DFT results

r2SCAN+rVV10 gives the reaction O(surface) + F2(g) → 2 F(surface) + 1/2 O2(g) on fluorinated α-Al2O3(0001) [15.3 bridging F nm⁻², 0.7 O nm⁻² → 2 F each] (1.37 nm² cell) (remark: not checked against measurements; a rebuilt layer, which a real surface needn't reach) an average ΔE of reaction over the coverage range from zero to the present coverage of -3.27 eV. rev-vdW-DF2//r2SCAN+rVV10 gives the reaction H* + H* → H2(g) (recombinative desorption) at the two atoms of one dimer (Si-H and Ge-H) on otherwise adsorbate-free Si(001)-(2×1) (2.36 nm² cell) (remark: r2SCAN+rVV10 missed its lab check on barriers; a higher saddle may lie on the way; other bonds change too; the surface rearranged as it relaxed) an activation energy of 1.83 eV and a reverse barrier from the adsorbed products of 0.57 eV.